Calculated properties

When the aqueous cleavage of the Zn-O bond of Zn(OH)(H2O)2-OIn(OH)2(H2O) (a cluster model of an oxide of In, Ga, Zn or Sn, such as IGZO or ITO) by water (hydrolytic cleavage in neat water with 3 additional explicit waters) is calculated with r2SCAN-D4/SMD//B3LYP-D4 (remark: this method missed its lab check; includes the metal's uptake of water; the metal may hold too few waters; forms with a further bridge, which can be much lower, were left out), the G_rel of the reactant complex (RC) at 25 °C, with the infinitely separated reactants set to zero is -32.9 kJ mol⁻¹, the Gibbs free energy of activation for Zn–O bond cleavage at 25 °C relative to the separated reactants is 5.3 kJ mol⁻¹ and the relative free energy of the product complex (PC) at 25 °C, with the sum of the isolated reactants set to zero is -10.5 kJ mol⁻¹.
When aqueous-phase rupture of the Si–N linkage in Si(CH2SiH3)(OH)2-NHSiH3, a cluster mimicking SiCN, by OH⁻ in the presence of N(CH3)4⁺ (microsolvated by 3 additional H2O, c(preassociated etchant) = 1 mol/L, associative path) is calculated with LC-ωPBE-D3(BJ)/SMD//B3LYP-D4 (remark: this method missed its lab check), the G_rel of the reactant complex (RC) at 25 °C, with the infinitely separated reactants set to zero is -11.6 kJ mol⁻¹, the Gibbs free energy of the first transition state (Si-O bond formation) relative to the separated reactants at 25 °C is 50.6 kJ mol⁻¹, the free energy of intermediate 1 (adduct) at 25 °C with respect to the separated reactants is 23.7 kJ mol⁻¹, the G_rel of the 2nd TS (H transfer, 25 °C, reference: reactants at infinite separation) is 52.2 kJ mol⁻¹, the Gibbs free energy of the second intermediate (adduct) relative to the separated reactants at 25 °C is 46.4 kJ mol⁻¹ and the free energy of the third transition state (Si-N bond breaking) with respect to the isolated reactants at 25 °C is 55.6 kJ mol⁻¹.